According to GGA-PBEsol, zincblende mercury telluride has a formation energy per atom of -0.17 eV per atom. Measurements on it find a formation enthalpy of -7.6 kcal/mol (298 K).